Simulation summary

crystal & symmetry & method & CIE 1976 lightness & CIELAB a* (+ red, − green) & b* (CIELAB color) & chroma C* \\
\hline
intermetallic Nb$_6$MoCr & I4/mmm, no. 139 & r2SCAN & 81 & 0.00 & 1 & 1 \\
intermetallic La$_2$Au$_2$Bi & P4/mbm, no. 127 & r²SCAN+rVV10 & 77 & 3 & 0.00 & 3 \\
intermetallic Y$_2$NiAl$_8$ & P4/mmm, no. 123 & r2SCAN & 80 & -1 & -2 & 2 \\
VGa3 & I4/mmm & r2SCAN & 79 & -2 & -1 & 2 \\